First-principles data

We ran DFT (r2SCAN) on Ca3Al4Zn2 [P-62m] and found that its formation energy is -0.28 eV per atom.
We ran DFT (r2SCAN) on Sr2Au3Ge [R-3m] and found that its formation energy is -0.59 eV per atom.
We ran SOGGA on HgSr2P2 [I4/mmm, No. 139] and found that its formation energy is -0.76 eV per atom.
We ran DFT (LDA) on Ga4InN5 [Imm2, No. 44] (remark: doubtful: it includes the strain energy of another functional's geometry) and found that its formation energy is -0.67 eV per atom.